Computed values

* AgSnAsSe3 (#11): r2SCAN+rVV10 mean Bader basin volume (Ag) 19.0 Å³, mean Bader basin volume (Sn) 23.4 Å³, mean Bader basin volume (As) 18.9 Å³, mean Bader basin volume (Se) 27.7 Å³
* Cs2HgTe2 (#139): r2SCAN+rVV10 mean Bader basin volume (Cs) 43.5 Å³, mean Bader basin volume (Hg) 41.9 Å³, mean Bader basin volume (Te) 60.5 Å³
* Hf3Fe2Ru (#123): r2SCAN mean Bader basin volume (Hf) 13.6 Å³, mean Bader basin volume (Fe) 17.1 Å³, mean Bader basin volume (Ru) 20.7 Å³
* La2ON (#164): r2SCAN mean Bader basin volume (La) 20.8 Å³, mean Bader basin volume (O) 13.9 Å³, mean Bader basin volume (N) 15.0 Å³
* Pu2Rh3As (#166): r2SCAN mean Bader basin volume (Pu) 18.9 Å³, mean Bader basin volume (Rh) 17.3 Å³, mean Bader basin volume (As) 16.2 Å³
* TaGa2 (#63): r2SCAN mean Bader basin volume (Ta) 16.1 Å³, mean Bader basin volume (Ga) 16.0 Å³
* NdMnGe (#129): r2SCAN mean Bader basin volume (Nd) 23.3 Å³, mean Bader basin volume (Mn) 14.8 Å³, mean Bader basin volume (Ge) 26.9 Å³
* Na3InCl6 (#163): r2SCAN+rVV10 mean Bader basin volume (Na) 9.3 Å³, mean Bader basin volume (In) 13.5 Å³, mean Bader basin volume (Cl) 34.0 Å³